Calculated properties

Compound & Space group & Case & Functional & Remark & E_rel (reference: P-6m2 ordering, 38% unlike pairs) [meV atom⁻¹] \\
\hline
hexagonal K3Cl2Br & P-6m2, No. 187 & ordered P-6m2 structure with 19% unlike-atom pairs & LAK & doubtful: it includes the strain energy of another functional's geometry & -1.349 \\